Calculated properties

compound	system	theory	remark	net atomic charge on Kr (Bader) [e]	maximum displacement d$_{max}$ of any glass atom [Å]	strain energy of the glass network [eV]
La$_{2}$Si$_{2}$O$_{7}$ glass	one Kr atom, at the transition state in the bottleneck of one simulation cell, centered 1.98 Å from the nearest atom of the unperturbed glass, shortest contact Kr···O 2.78 Å	r²SCAN+rVV10	a learned potential made the glass; bonds of the glass change; the gas only turns or shifts at the saddle; a lower path may be missing	-0.01	1.56	2.50